HSE06 (partly with r2SCAN force constants) + T-matrix and Boltzmann transport run on zinc-blende GeSi (space group F-43m), interstitial W, ordered model, neutral, 1e20 defects/cm³ (remark: the same calculation in r2SCAN missed its lab check; from a small supercell, whose images affect the defect strongly; the real, disordered material conducts heat much less well) finished: lattice thermal conductivity at 300 K (free paths limited by boundaries to 20 nm) = 6.45 W/(m K), lattice thermal conductivity at 300 K (free paths limited by boundaries to 100 nm) = 11.2 W/(m K), lattice thermal conductivity at 300 K (free paths limited by boundaries to 1000 nm) = 18.3 W/(m K)